formula; case; method; remark; result
first TS of aqueous H2O2-mediated Si-Si bond oxidation in the silicon model cluster Si(SiH3)F2-SiH3; "1 further explicit water, etchant at 1 mol/L, multistep oxidation; at this point: Si-O forms"; ωB97M-V/SMD//B3LYP-D4; -; "WBI of the Si–Si bond to the leaving group 0.92; charge of the central Si in Knizia's intrinsic atomic orbital scheme 1.15 e; leaving-silicon IAO charge 0.33 e; Wiberg bond order of the Si–O bond being formed 0.39"
interstitial Cl atom in the vicinity of the a-HfO2/a-InGaZn4O7 interface; 3.2 Å into the amorphous InGaZn4O7 from interface 2, bonded to 3 Hf + 1 In + 1 Zn at charge +3, bonded to 2 Zn at charge -1; HSE06; "one site in one model; its depth differs with its charge"; "net spin polarization N↑ − N↓ in charge state +2 1 μB; d(Cl–Zn), shortest bond of the Cl atom, q = +2 2.506 Å; IAO partial charge on Cl (charge state +2) -0.28 e; maximum Hirshfeld spin moment on a single atom (O), charge state +2 0.46 μB"
dissociation of adsorbed IrH(CO)4 into adsorbed Ir(CO)4 and H on O-precovered Ir(111) (7.8 O atoms per nm²); lateral cell area: 1.03 nm²; RPBE//rev-vdW-DF2; the layer rearranges into a higher form than its reference, and a lower one may exist; saddle-point energy with respect to the gaseous reactant 0.85 eV
gas-phase reaction Al(CH3)2Cl + CH3SH → Al(CH3S)(CH3)Cl + CH4; -; PBE0-D3(BJ)//ωB97X-D3(BJ); -; ΔrH(298 K) -106.6 kJ/mol
amorphous InZnO_x (In/Zn = 1/1); "O atom (of a hydroxyl; neighbours Zn at 2.01 Å (which has 4 O), Zn at 2.07 Å (5 O), In at 2.48 Å (5 O); H at 0.978 Å; 0.98 Å from the defect) at interstitial H (charge -1; as a hydroxyl; nearest metals Zn at 2.4 Å, Zn at 2.5 Å, Zn at 2.8 Å, Zn at 2.8 Å and Zn at 2.8 Å)"; r2SCAN ΔSCF; "a learned potential made the glass; it may ionize in a larger cell; metals trap two of the electrons, and in HSE06 such forms are almost never as stable as charge +1; without the cell's charged background, about 0.2 eV higher per unit of positive charge"; ΔBE(O 1s) relative to the O mean in the defect-free film 1.11 eV
isolated Pt adatom at a close-packed step edge of Nb(110); -; PBEsol; -; relative energy of the lower-edge step site (terrace = 0) -0.600 eV
gas-phase dissociation PhNMe2 → C7H8N (SMILES C[N]c1ccccc1) + CH3; parent molecule: N,N-dimethylaniline; CCSD(T)//ωB97X-D3(BJ); not checked against measurements; bond dissociation energy at 0 K 2.96 eV
intermediate of the gas-phase protolysis Ru(C2H5)Cp(CO)2 + CH3CH(CH3)OH → Ru(CH3CH(CH3)O)Cp(CO)2 + C2H6; singlet, in which the incoming O or N is bound to a CO's carbon, off the path; ωB97X-D3(BJ); -; "separation of the hydrogen and carbon atoms between which the reaction forms a bond 1.14 Å; H-C Mayer bond order (bond formed by the reaction) 0.78"